Calculations on InAlTe3 (#9) with DFT (r2SCAN) (remark: signs depend on the cell's orientation) yield a second-order nonlinear coefficient d33 of -202 pm/V, a second-order nonlinear coefficient d11 of 82.5 pm/V, a second-order nonlinear coefficient d12 of -60.3 pm/V, a second-order nonlinear coefficient d32 of 47.5 pm/V, a second-order nonlinear coefficient d31 of 40.4 pm/V and a second-order nonlinear coefficient d13 of -2.61 pm/V.